First-principles data

Calculations on Mg substituting for Ti (14-fold site) in Ti3Ru (P4/mmm) (1 in 24) with HSE06 hybrid DFT yield a substitution energy of 0.49 eV. With HSE06 hybrid DFT, we obtain for O_N (next to 2 Hf, 2 Ta and 2 Zr) in HfN₆Ta₂Zr₃ (Cm) (1 in 18) (remark: doubtful: it includes the strain energy of another functional's geometry) a substitution energy of -1.10 eV. Calculations on Sn_In in In₂Ni₄Sr (I4/mcm) (1 in 8) with HSE06 hybrid DFT (remark: doubtful: it includes the strain energy of another functional's geometry) yield a substitution energy of -0.52 eV. With r2SCAN+rVV10, we obtain for W substituting for Sc in ScFe4Ga (F-43m) (1 in 4) (remark: doubtful: it includes the strain energy of another functional's geometry) a substitution energy of 1.49 eV. Calculations on Sn_Ga (site 2 of 2) in Ga₃N₈Sc₅ (P2/m) (1 in 6) with DFT-LDA (remark: doubtful: it includes the strain energy of another functional's geometry) yield a substitution energy of 1.44 eV. With SevenNet-l3i5 (machine-learned potential), we obtain for Lu_In in delafossite copper indium oxide (1 in 7) a substitution energy of -5.18 eV. With r2SCAN meta-GGA, we obtain for Cd_Zn (4-fold site) in Ca₂GaGe₄Zn₃ (C222) (1 in 9) a substitution energy of 0.30 eV. With DFT-LDA, we obtain for Ge_C (next to 4 Si) in C₅Si₄Ti (Imm2) (1 in 25) (remark: doubtful: it includes the strain energy of another functional's geometry) a substitution energy of 2.98 eV. With PET-OMat-S (machine-learned potential), we obtain for Si_Ga in GaSc₂Zn (P4/mmm) (1 in 8) a substitution energy of -0.06 eV. Calculations on Au_Ag (next to 3 Ga and 6 Sc) in AgGaSc (P31m) (1 in 9) with vdW-DF-C09 (remark: doubtful: it includes the strain energy of another functional's geometry) yield a substitution energy of -1.09 eV. Calculations on Ni_Cu in BaCu₂O₂ (I4₁/amd) (1 in 12) with mBEEF (remark: doubtful: it includes the strain energy of another functional's geometry) yield a substitution energy of 0.35 eV. Calculations on As_Ge in Ni₂Ge (dinickel germanide) (P6₃/mmc) (1 in 12) with BEEF-vdW yield a substitution energy of 0.37 eV. Calculations on Hf_Y in tetragonal yttrium disilicide (1 in 10) with r2SCAN meta-GGA yield a substitution energy of 1.63 eV. Calculations on Ge_In (site 2 of 2) in GaInSb₂ (R3m) (1 in 8) with DFT (PBEsol) yield a substitution energy of 0.75 eV. Calculations on Bi substituting for Sb in In3GaAs2Sb2 (Pmm2) (1 in 8) with vdW-DF2 (remark: doubtful: it includes the strain energy of another functional's geometry) yield a substitution energy of 0.34 eV. Calculations on Zn_Au (site 1 of 3) in Au₅Mg₄Y (P4/mmm) (1 in 20) with r2SCAN meta-GGA yield a substitution energy of 0.93 eV.